Simulation summary

B2GP-PLYP-D3(BJ)//ωB97X-D3(BJ) predicts that the gas-phase dissociation FeI2(CO)4 → FeI(CO)4 + I (remark: not checked against measurements) has a bond dissociation energy (BDE) at 0 K of 1.04 eV.